Computed values

Ba4Zn3Fe2Si3O16 (P21) was studied in r2SCAN meta-GGA, where its calculated density equals 4.81 g/cm³, its formation energy with respect to competing phases equals 12 meV per atom and its cohesive energy equals 5.54 eV/atom.
Cs10MnGa9O20(OH)4 (P1) was studied in r2SCAN+rVV10, where its calculated density equals 4.91 g/cm³, its formation energy with respect to competing phases equals 28 meV per atom and its cohesive energy equals 4.30 eV/atom.
LaMn2SnBi5 intermetallic (R3m) was studied in r2SCAN+rVV10, where its calculated density equals 8.86 g/cm³, its formation energy with respect to competing phases equals 122 meV per atom, its cohesive energy equals 3.24 eV/atom and its total density of states (TDOS) at E_F equals 0.64 per eV per atom.
VSbO4 (I41md) was studied in r2SCAN+U, where its largest atom-resolved magnetic moment equals 1.53 μB, its magnetisation μ_0M equals 0.35 T and its ferromagnetic stabilization energy relative to the lowest competing magnetic order equals 2 meV per magnetic atom.
In experiments on AlPO4 (berlinite, P3121), the bulk modulus is 36 GPa (single crystal, isothermal, K' assumed 4, diamond anvil cell XRD). Within r2SCAN+rVV10, AlPO4 (I-4) is found to have a compression modulus of 22 GPa.
HgBH4 (P42/mnm) was studied in r2SCAN+rVV10, where its net spin moment equals 0.00 μB/atom.
Within r2SCAN+U, K4Fe3GaO8 (Cc) is found to have a calculated bandgap energy of 3.18 eV.
Within r2SCAN meta-GGA, CaHg3As6O18Br2 (P1) is found to have a formation energy from the elements of -1.31 eV/atom.
Within r2SCAN meta-GGA, yttrium magnesium oxide (Y2Mg2O5) (P21/m) is found to have a calculated density of 4.50 g/cm³, a formation energy with respect to competing phases of 70 meV per atom and a cohesive energy of 6.28 eV/atom.
Rb2CrSe2 (Immm) was studied in HSE06 hybrid DFT, where its calculated E_g^dir equals 2.69 eV.
Within r2SCAN+rVV10, CoAl2Se4 (I-4) is found to have a formation energy from the elements of -0.80 eV/atom.
Within r2SCAN meta-GGA, zinc molybdenum oxide (Zn3MoO6) (P1) is found to have a calculated E_g^dir of 1.64 eV.